First-principles data

In3P2As (Imm2), (010) surface, 12.8 Å film by MS2 → calculated band-gap energy 1.0 eV
HfZr2CN2(110) (No. 107), 9.2 Å thick film by DFT (LDA) → density of electronic states g(E) within roughly 0.2 eV on either side of the Fermi level 0.198 states/eV per atom